Computed values

amorphous HfO2 with 6.7 OH per nm², reaction C6H4N3* + H* → benzotriazole at a full inhibitor layer of benzotriazole (bound by benzotriazole + OH* → C6H4N3* + H2O; 4.2 per nm²), 1.19 nm² cell by transition-state theory on rev-vdW-DF2//r2SCAN+rVV10 (remark: r2SCAN+rVV10 missed its lab check on layers' densities and losses; one patch of a glass that a learned potential made; the loss may only thin the layer) -> log10 of the net rate per site in s⁻¹ at 150 °C, ignoring competing reactions 4.0, log10 of the net rate per site in s⁻¹ at 250 °C, ignoring competing reactions 6.5, log10 of the net rate per site in s⁻¹ at 350 °C, ignoring competing reactions 8.2, log10 of the net rate per site in s⁻¹ at 450 °C, ignoring competing reactions 9.3
bare (0001) face of ruthenium, reaction [C4H9S]* + Si(OH)(OtBu)3 → OH* + [C4H9S]Si(OtBu)3 (Si(OH)(OtBu)3 = tris(tert-butoxy)(hydroxy)silane) at a full inhibitor layer of butanethiol (bound by BuSH → C4H9S* + ½ H2; 5.7 per nm²), less one molecule per cell,, 1.57 nm² cell, gas at 10 Pa by transition-state theory on optB88-vdW//r2SCAN+rVV10 (remark: not checked against measurements; a surface atom is drawn up, over an unknown barrier; an inhibitor lifts off the surface, over an unknown barrier; from a constrained structure, not a true saddle; the final products' energy is unknown; with estimated vibrations) -> log10 of the net rate per site in s⁻¹ at 150 °C, ignoring competing reactions -71.5, log10 of the net rate per site in s⁻¹ at 250 °C, ignoring competing reactions -58.3, log10 of the net rate per site in s⁻¹ at 350 °C, ignoring competing reactions -49.3
methylated amorphous SiO2 (a model of SiOCH), with 2.8 Si-CH3 and 1.4 OH per nm², reaction O-[C3H9Si]* + Co(iPr-amd)2 → O-Co(iPr-amd)* + [C3H9Si]iPr-amd (Co(iPr-amd)2 = bis(N,N'-diisopropylacetamidinato)cobalt) at a full inhibitor layer of (dimethylamino)trimethylsilane (bound by SiMe3(NMe2) + H* → SiC3H9* + C2H7N; 0.7 per nm²), 1.45 nm² cell, gas at 10 Pa by transition-state theory on optB88-vdW//r2SCAN+rVV10 (remark: not checked against measurements; one patch of a glass that a learned potential made; the slab may have a lower form; with estimated vibrations) -> log10 of the net rate per site in s⁻¹ at 150 °C, ignoring competing reactions -19.3, log10 of the net rate per site in s⁻¹ at 250 °C, ignoring competing reactions -16.5, log10 of the net rate per site in s⁻¹ at 350 °C, ignoring competing reactions -14.6
bare Cu(111), reaction Si2Cl6 → Si(SiCl3)Cl2* + Cl* at a full inhibitor layer of aniline (bound by aniline → C6H6N* + ½ H2; 5.4 per nm²), less one molecule per cell,, 1.48 nm² cell, gas at 10 Pa by transition-state theory on optB88-vdW//r2SCAN+rVV10 (remark: not checked against measurements; the product can fall back, so it assumes a further step that takes 1 s; with estimated vibrations) -> log10 of the net rate per site in s⁻¹ at 250 °C, ignoring competing reactions -13.5, log10 of the net rate per site in s⁻¹ at 400 °C, ignoring competing reactions -10.5, log10 of the net rate per site in s⁻¹ at 550 °C, ignoring competing reactions -9.4